ZnCa3 in Pnma, (010) slab, 9.9 Å film by vdW-DF-cx => D(E) averaged from about 0.2 eV below to about 0.2 eV above EF 0.999 states/eV per atom
BaSi2, (010) film, about 8 Å thick, with La for the outermost Ba by DFT (r2SCAN) => D(E) averaged from about 0.2 eV below to about 0.2 eV above EF 0.328 states/eV per atom
Cd2Cu9Ca in P4/mbm, (100) slab, 4.1 Å film by DFT (r2SCAN) => D(E) averaged from about 0.2 eV below to about 0.2 eV above EF 0.398 states/eV per atom
AuPd2Hf in P4/mmm, (110) slab, 7.3 Å film by r2SCAN+SOC => D(E) averaged from about 0.2 eV below to about 0.2 eV above EF 0.428 states/eV per atom
RuY6Sb2 in P-62m by hybrid DFT (HSE06) => D(E) averaged from about 0.2 eV below to about 0.2 eV above EF 0.802 states/eV per atom
NiRh3 in Pmmm, (110) slab, 8.6 Å film by HSEsol => D(E) averaged from about 0.2 eV below to about 0.2 eV above EF 0.885 states/eV per atom
Ta4NbC4 in I4/m, (001) surface, 6.7 Å film by DFT (LDA) (remark: doubtful) => D(E) averaged from about 0.2 eV below to about 0.2 eV above EF 0.372 states/eV per atom
In5Ge in Cmmm by BEEF-vdW => D(E) averaged from about 0.2 eV below to about 0.2 eV above EF 0.448 states/eV per atom
Ni2TiLaGe2 in P-3m1, (11-20) slab, 4.1 Å film by DFT (PBEsol) => D(E) averaged from about 0.2 eV below to about 0.2 eV above EF 0.991 states/eV per atom
Zr2PtGe, (010) film, about 8 Å thick (on the ordered crystal's own axes), with Pd for the outermost Pt by DFT (r2SCAN) => D(E) averaged from about 0.2 eV below to about 0.2 eV above EF 0.720 states/eV per atom
Au2CuSn3 in C2/m, (100) surface, 6.5 Å film by hybrid DFT (HSE06) => D(E) averaged from about 0.2 eV below to about 0.2 eV above EF 0.371 states/eV per atom
AlCu2Ca in P6_3/mmc, (10-10) slab, 3.6 Å film by N12 => D(E) averaged from about 0.2 eV below to about 0.2 eV above EF 0.549 states/eV per atom
MoTa5 in Cmmm, (010) slab, 13.8 Å film by DFT (PBEsol) => D(E) averaged from about 0.2 eV below to about 0.2 eV above EF 1.188 states/eV per atom
TaCoAl2 in P4/mmm, (110) surface, 12.0 Å film by DFT (r2SCAN) => D(E) averaged from about 0.2 eV below to about 0.2 eV above EF 0.341 states/eV per atom, spin polarization near the Fermi level 17.08 %, largest atomic spin magnetic moment 1.292 μB
AuAsTe, thin film exposing the (010) face, about 8 Å thick (on the ordered crystal's own axes), with Bi for the outermost As by HSE03 => D(E) averaged from about 0.2 eV below to about 0.2 eV above EF 0.336 states/eV per atom
FeZr3N in Cmcm, (110) slab, 9.3 Å film by DFT (r2SCAN) => D(E) averaged from about 0.2 eV below to about 0.2 eV above EF 0.792 states/eV per atom